AM05 gives a neutral Ge-site vacancy (VGe) (4-fold site) in tetragonal AlZn<sub>4</sub>Sr<sub>2</sub>Ge<sub>3</sub> [P-4m2, no. 115] (30-atom cell, from the pure elements) (remark: doubtful: it includes the strain energy of another functional's geometry) a formation energy of 1.59 eV.